Simulation summary

hexagonal Al4C4Si, missing Si atom; r2SCAN with HSE06 band edges; trap level Et − Ev (+2/+1): 1.09 eV; trap depth Ec − Et (+2/+1): 0.85 eV; trap level Et − Ev (−3/−4): 1.73 eV; trap depth Ec − Et (−3/−4): 0.21 eV
CaF5In (C2/c), missing F atom, site 8f at 0.24 0.03 0.63; HSE06 hybrid DFT (remark: further charges may be stable); trap level Et − Ev (+1/0): 5.73 eV; trap depth Ec − Et (+1/0): 1.64 eV; trap level Et − Ev (0/−1): 5.83 eV; trap depth Ec − Et (0/−1): 1.54 eV